HSE06 hybrid DFT predicts that a (110)-oriented surface of orthorhombic SrSn₄ [Cmcm] (18.3 Å slab) (remark: doubtful: it includes the strain energy of another functional's geometry) has an E_surf of 0.5 J m⁻².

PBEsol+DMFT predicts that the (11-20) surface of Zr3NbC2N2 [P-6m2] (6.3 Å film) has a theoretical VBM–CBM gap of 0.0 eV.